Computed values

Formula  Space group  Method  Result
V(PO4)F  C2/c  r2SCAN+U  average vibrational frequency of the vanadium atoms 332 cm⁻¹; average vibrational frequency of the phosphorus atoms 626 cm⁻¹; average vibrational frequency of the oxygen atoms 518 cm⁻¹; average vibrational frequency of the fluorine atoms 323 cm⁻¹
V5S6  P-31c, no. 163  DFT-r2SCAN  average vibrational frequency of the vanadium atoms 207 cm⁻¹; average vibrational frequency of the sulfur atoms 280 cm⁻¹
KPd2O3  R-3m, no. 166  DFT-r2SCAN  average vibrational frequency of the potassium atoms 136 cm⁻¹; average vibrational frequency of the palladium atoms 211 cm⁻¹; average vibrational frequency of the oxygen atoms 461 cm⁻¹
AgBi2O3F  P2_1/m, no. 11  r2SCAN+rVV10  average vibrational frequency of the silver atoms 97 cm⁻¹; average vibrational frequency of the bismuth atoms 105 cm⁻¹; average vibrational frequency of the oxygen atoms 360 cm⁻¹; average vibrational frequency of the fluorine atoms 200 cm⁻¹
AgHg2PO4  Pbam, no. 55  DFT-r2SCAN  average vibrational frequency of the silver atoms 92 cm⁻¹; average vibrational frequency of the mercury atoms 84 cm⁻¹; average vibrational frequency of the phosphorus atoms 613 cm⁻¹; average vibrational frequency of the oxygen atoms 475 cm⁻¹
cadmium metagermanate ilmenite  -  DFT-r2SCAN  average vibrational frequency of the cadmium atoms 133 cm⁻¹; average vibrational frequency of the germanium atoms 276 cm⁻¹; average vibrational frequency of the oxygen atoms 472 cm⁻¹
AgBiO2  P2_1/m, no. 11  r2SCAN+rVV10  average vibrational frequency of the silver atoms 109 cm⁻¹; average vibrational frequency of the bismuth atoms 109 cm⁻¹; average vibrational frequency of the oxygen atoms 376 cm⁻¹
Heusler Ni2MnSn  Fm-3m  DFT-r2SCAN  average vibrational frequency of the nickel atoms 147 cm⁻¹; average vibrational frequency of the manganese atoms 186 cm⁻¹; average vibrational frequency of the tin atoms 144 cm⁻¹
Ba2CuZn2P3  P6_3/mmc, no. 194  DFT-r2SCAN  average vibrational frequency of the barium atoms 91 cm⁻¹; average vibrational frequency of the copper atoms 130 cm⁻¹; average vibrational frequency of the zinc atoms 127 cm⁻¹; average vibrational frequency of the phosphorus atoms 239 cm⁻¹
TlPrTe2  R-3m, no. 166  r2SCAN+rVV10  average vibrational frequency of the thallium atoms 43 cm⁻¹; average vibrational frequency of the praseodymium atoms 98 cm⁻¹; average vibrational frequency of the tellurium atoms 91 cm⁻¹